Calculated properties

MgVO3 in Pnma was studied in r²SCAN+U, where its shortest V–O distance equals 1.85 Å and its shortest Mg–O distance equals 2.02 Å.
Within r2SCAN meta-GGA, K2PbCu(NO2)6 in Fmmm is found to have a shortest N–O distance of 1.24 Å, a shortest Cu–N distance of 2.03 Å, a shortest Pb–O distance of 2.75 Å and a shortest K–O distance of 3.05 Å.
Within r²SCAN+rVV10, KPbCuCl4 in No. 11 is found to have a shortest Cu–Cl distance of 2.22 Å, a shortest Pb–Cl distance of 2.94 Å and a shortest K–Cl distance of 3.07 Å.
Within r²SCAN+rVV10, Y3CuTe2 in No. 12 is found to have a shortest Y–Cu distance of 2.84 Å and a shortest Y–Te distance of 3.02 Å.
Within r²SCAN+U, MgMnFeO4 in No. 91 is found to have a shortest Mn–O distance of 1.94 Å, a shortest Mg–O distance of 1.96 Å and a shortest Fe–O distance of 1.98 Å.
Within r²SCAN+rVV10, C7H12N12O4S in No. 2 is found to have a shortest H–O distance of 0.96 Å, a shortest H–N distance of 1.03 Å, a shortest C–H distance of 1.09 Å, a shortest O–N distance of 1.24 Å, a shortest N–N distance of 1.30 Å and a shortest C–N distance of 1.33 Å.
Ra2MgB6O12 in No. 148 was studied in r2SCAN meta-GGA, where its shortest B–O distance equals 1.32 Å, its shortest Mg–O distance equals 2.13 Å and its shortest Ra–O distance equals 2.83 Å.
Li3Ir2Ga3 in No. 160 was studied in r2SCAN meta-GGA, where its shortest Li–Ga distance equals 2.50 Å, its shortest Ir–Ga distance equals 2.54 Å and its shortest Li–Li distance equals 2.57 Å.